First-principles data

Crystal & Symmetry & System & Functional & Result \\
\hline
BNbO$_4$ & F$\bar{4}$3m, cubic & +2% biaxial strain in the (001) plane & PBEsol & E$_{strain}$ 5.237 meV/atom; average in-plane stress (tensile positive) 2.301 GPa \\
ilmenite-type zinc metatitanate & R$\bar{3}$, rhombohedral & +1.5% uniaxial strain along [0001] & r²SCAN & E$_{strain}$ 1.581 meV/atom; uniaxial normal stress (compression negative) 3.295 GPa \\